Computed values

| Crystal | Space group | Method | Remark | E_form [eV/atom] |
|---|---|---|---|---|
| TiTaAlC | P-3m1 | LDA+SOC | doubtful: it includes the strain energy of another functional's geometry | -0.67 |
| AlLaSn | I4/mmm | SevenNet-0 (machine-learned potential) | - | -0.63 |
| Ba2SrAg | P4mm | HSE06 | - | -0.10 |
| NiPtAl4 | Cmmm | r²SCAN | - | -0.53 |
| Sn2TiHfS4Se4 | P1 | HSE06+D3(BJ) | - | -0.98 |
| Ga3AlNb4Zr4 | Amm2 | r²SCAN | - | -0.47 |
| SnMg2Te3 | Immm | PBEsol | - | -0.62 |
| Al2Ga2B3As7 | I-4m2 | PET-OMAD-S (machine-learned potential) | - | -0.05 |